Simulation summary

HSE06 on r²SCAN geometries predicts that an O atom (bonded to 2 In and 1 Ga; 2.81 Å from the defect) at an O vacancy (charge +2; the missing O was bonded to 2 In and 1 Ga; nearest metals Ga at 2.1 Å, In at 2.5 Å, In at 2.5 Å, Ga at 2.6 Å and Ga at 3.3 Å) in amorphous InGaZnO4 (remark: such values missed their lab check; a learned potential made the glass) has a C_Q (e²qQ/h) of ¹⁷O of 4.18 MHz.